Calculated properties

Crystal, Space group, System, Functional, Remark, Result
tetragonal SrPtCuGa2, "P4/nmm, tetragonal", -, PBEsol, doubtful, average DOS within approximately ±0.2 eV of the Fermi level 0.504 states/eV per atom
monoclinic Cs2CaZn2S4, "C2/m, monoclinic", -, PET-OMAD-S (machine-learned potential), -, shear modulus (VRH average) 9.76 GPa; Young's modulus E in the Hill approximation 26.25 GPa; Hill-averaged Poisson ratio 0.345; isotropic aggregate V_P 3.179 km s⁻¹; transverse acoustic velocity v_T in polycrystalline form 1.547 km s⁻¹; Debye temperature (elastic) 175.7 K
tetragonal SnCl2F, "I4/mmm, tetragonal", -, HSE06, -, atomic volume 30 Å^3/atom
W10O29, P2/m, +3.6% shear strain between [001] and [010], HSE06, doubtful: the cell isn't fully relaxed, calculated energy band gap 0.0 eV